Computed values

## trigonal InTlBi2 (P3m1), pressure: 3 GPa
DFT (PBEsol) results
D(E) averaged from about 0.2 eV below to about 0.2 eV above E_F: 0.101 states/eV per atom

## anti-Ruddlesden-Popper Ca4Sb2O (I4/mmm), on the lattice of Ca4Bi2O
DFT (PBEsol) results
arithmetic mean of the Voigt and Reuss shear moduli: 32.83 GPa
Young's modulus E in the Hill approximation: 79.37 GPa
stiffness matrix element C11: 96.95 GPa
stiffness matrix element C12: 20.65 GPa
stiffness matrix element C13: 23.79 GPa

## hexagonal ReSeTe (P63mc)
PBE+D3(BJ) results
K_0: 45 GPa

## PbFCl-type BiOBr, uniaxial strain ε = +1.5% along [100]
HSE03 results
theoretical electronic band gap: 2.8 eV
experiment: unstrained BiOBr (P4/nmm): band gap 2.87 eV

## tetragonal CSi9 (I-4)
GFN1-xTB (tight binding) results
theoretical electronic band gap: 0.9 eV

## CoZn5O6 (Cm)
rigid-ion Morse (force field) results
remark: not the ground state
softest optical mode frequency at q = 0 (negative if unstable): 96.53 1/cm

## tetragonal Pb2TiSnO6 (P4/mmm)
MACE-MPA-0 (machine-learned potential) results
softest optical mode frequency at q = 0 (negative if unstable): -235.5 1/cm

## hexagonal Sr6GaN5 (P63/mcm)
MACE-MPA-0 (machine-learned potential) results
arithmetic mean of the Voigt and Reuss shear moduli: 26.79 GPa
Young's modulus E in the Hill approximation: 69.99 GPa
stiffness matrix element C11: 107.6 GPa
stiffness matrix element C12: 46.39 GPa
stiffness matrix element C13: 28.82 GPa
stiffness matrix element C33: 118.7 GPa